Calculated properties

DD-PBE0 on HSE06 geometries gives Au on Si's site next to S on Si's site in diamond cubic Si (Fd-3m) (charge +1, spin 1, about C3v symmetry, nucleus: S with 3 Si at 2.32 Å and 1 Au at 2.71 Å, part of the defect, 2.71 Å from the atom with the most spin) (remark: the ground state is unsure) a quadrupole coupling constant (QCC) eQV_zz/h for sulfur-33 of 19.4 MHz and a spin density integrated over the atom's Voronoi cell of 0.021 electrons.
PBEsol on HSE06 geometries gives the complex formed by substitutional hafnium on the silicon site and substitutional sulfur on the oxygen site in alpha-quartz SiO2 (charge +1, spin 1/2, about C1 symmetry, nucleus: S with 1 Si at 2.13 Å and 1 Hf at 2.74 Å, part of the defect and with the most spin) a quadrupole coupling constant (QCC) eQV_zz/h for sulfur-33 of -35.8 MHz and a spin density integrated over the atom's Voronoi cell of 0.807 electrons.
PBEsol on HSE06 geometries gives a substitutional sulfur atom in cubic C (Fd-3m) (charge -1, spin 1/2, about C2v symmetry, nucleus: S with 4 C at 1.71 to 1.80 Å, part of the defect and with the most spin) (remark: probably depends on the cell's size) a quadrupole coupling constant (QCC) eQV_zz/h for sulfur-33 of 12.3 MHz and a spin density integrated over the atom's Voronoi cell of 0.214 electrons.
r²SCAN on HSE06 geometries predicts that the complex formed by substitutional sulfur on the carbon site and substitutional vanadium on the silicon site in 4H-SiC (4H polytype, charge +2, spin 1/2, on the quasi-cubic site of C and the quasi-cubic site of Si, about Cs symmetry, nucleus: S with 3 Si at 2.19 to 2.20 Å and 1 V at 2.38 Å, part of the defect, 2.38 Å from the atom with the most spin) has a quadrupole coupling constant (QCC) eQV_zz/h for sulfur-33 of 4.30 MHz and a spin density integrated over the atom's Voronoi cell of 0.007 electrons.